crystal & symmetry & system & theory & E$_{form}$ [eV/atom] \\
\hline
diuranium pentoxide (U$_{2}$O$_{5}$) & R3m, no. 160 & - & DFT (r2SCAN) & -3.33 \\
Co1 La7 N2 & P$\bar{3}$m1, no. 164 & - & DFT (r2SCAN) & -0.61 \\
KZnCrF6 & R-3m & - & r2SCAN+U & -2.91 \\
Ni1 Pt2 Zn1 & P4/mmm, no. 123 & - & DFT (r2SCAN) & -0.36 \\
Cl6 Cs2 Sb1 Tl1 & Fm$\bar{3}$m, no. 225 & - & r2SCAN+rVV10 & -1.64 \\
Ag3 I1 Te1 & R3, no. 146 & - & DFT (r2SCAN) & -0.16 \\
F4 Ir1 Li1 & P2/c, no. 13 & spin polarization neglected & DFT (r2SCAN) & -2.06 \\
La1 Os1 P1 & P4/nmm, no. 129 & - & DFT (PBE) & -0.82 \\
Ba2 Cu1 F2 O2 & I4/mmm, no. 139 & - & DFT (r2SCAN) & -2.85 \\
B1 S3 Sn1 Ti5 & P6$_{3}$mc, no. 186 & - & DFT (PBE) & -1.10 \\
Lu2Sn2O7 & Fd-3m & - & r2SCANh & -2.80 \\
B1 Hf2 Te1 & P6$_{3}$/mmc, no. 194 & - & DFT (r2SCAN) & -0.86 \\